Crystal  Symmetry  System  Method  Remark  Result
zirconium titanium nitride (ZrTi2N3)  #139  (110) face, 4.4 Å film  PBE  -  near-Fermi-level density of states (DOS, window half-width ≈ 0.2 eV) 0.522 states/eV per atom
ZrTi2  P-6m2  (11-20) surface, 7.0 Å film  r2SCAN  -  near-Fermi-level density of states (DOS, window half-width ≈ 0.2 eV) 1.761 states/eV per atom
fcc Au  -  -  PBE+SOC  -  near-Fermi-level density of states (DOS, window half-width ≈ 0.2 eV) 0.295 states/eV per atom; Fermi-surface average of vF 13.01 10⁵ m/s
platinum sulfide (PtS2)  #58  (001) face, 9.2 Å film  PBEsol  -  near-Fermi-level density of states (DOS, window half-width ≈ 0.2 eV) 0.513 states/eV per atom
gray tin (Sn)  -  -  r2SCAN  doubtful  near-Fermi-level density of states (DOS, window half-width ≈ 0.2 eV) 0.044 states/eV per atom
sodium copper antimonide (NaCu4Sb2)  #166  (11-20) face, 4.3 Å film  PBE  -  near-Fermi-level density of states (DOS, window half-width ≈ 0.2 eV) 0.359 states/eV per atom
Co3Al  Pm-3m  (111) surface, 4.1 Å film  RPBE  -  near-Fermi-level density of states (DOS, window half-width ≈ 0.2 eV) 1.080 states/eV per atom; DOS spin polarization near EF -73.97 %; largest local spin magnetic moment μ_spin 1.512 μ_B
zirconium boride (ZrB2)  -  (11-20) thin film, about 9 Å thick  WC  -  near-Fermi-level density of states (DOS, window half-width ≈ 0.2 eV) 0.435 states/eV per atom
W-Mo compound WMo  #47  -  PBE  -  near-Fermi-level density of states (DOS, window half-width ≈ 0.2 eV) 0.529 states/eV per atom
Mo-Ni compound Mo3Ni  #221  (111) face, 4.4 Å film  PBEsol  -  near-Fermi-level density of states (DOS, window half-width ≈ 0.2 eV) 1.107 states/eV per atom
Hf2SSe2Te  #6  two-dimensional crystal, 4 layers  rev-vdW-DF2  doubtful  near-Fermi-level density of states (DOS, window half-width ≈ 0.2 eV) 0.093 states/eV per atom
Pt2Mo-type VNi2  #71  (010) face, 7.0 Å film  PW91  -  near-Fermi-level density of states (DOS, window half-width ≈ 0.2 eV) 1.236 states/eV per atom
rocksalt HfC  #225  (110) face, 4.8 Å film  PBE  -  near-Fermi-level density of states (DOS, window half-width ≈ 0.2 eV) 0.471 states/eV per atom
NiCu5  P4/mmm  -  PBEsol  -  near-Fermi-level density of states (DOS, window half-width ≈ 0.2 eV) 0.466 states/eV per atom
vanadium nitride (VN)  #194  (10-10) face, 7.1 Å film  RPBE  -  near-Fermi-level density of states (DOS, window half-width ≈ 0.2 eV) 0.722 states/eV per atom
rock-salt TaC  Fm-3m  (110) surface, 11.0 Å film  r2SCAN  -  near-Fermi-level density of states (DOS, window half-width ≈ 0.2 eV) 0.335 states/eV per atom